When ordered CoIn0.2Al0.8 in P4/mmm, tetragonal is calculated with PET-OMat-S (machine-learned potential), the Hill-averaged shear modulus G_H is 91.17 GPa, the Young's modulus E in the Hill approximation is 230.5 GPa, the elastic stiffness constant C11 is 255.6 GPa, the elastic stiffness constant C12 is 110.5 GPa, the elastic stiffness constant C13 is 125.0 GPa and the elastic stiffness constant C33 is 234.6 GPa.

When SnAsTe3 in R3m, rhombohedral is calculated with vdW-DF2 (remark: doubtful: it includes the strain energy of another functional's geometry), the ΔH_f is 0.06 eV atom⁻¹.